Simulation summary

According to DFT (PBEsol), H1 Na1 Pd2 (Fd-3m, No. 227) has a density of 6.33 g/cm³ and a states at Fermi level of 0.41 per eV per atom.

At the G0W0@r²SCAN level, Ge1 Mg4 S5 (I4, No. 79) (start: r²SCAN) shows a least direct gap by G0W0 from r2SCAN of 2.65 eV and an excess of the least direct gap over the band gap by G0W0 from r2SCAN of 0.14 eV.

At the r²SCAN+rVV10 level, In4V2O7 (P-3m1) shows a volume of 16.9 Å³/atom.

At the r²SCAN with independent particles and HSE06's gap, at long wavelengths level, F2 O3 Rb6 Te2 (P3m1, No. 156) shows a long-wave birefringence by independent particles of 0.058 and a long-wave refractive index by independent particles of 1.78.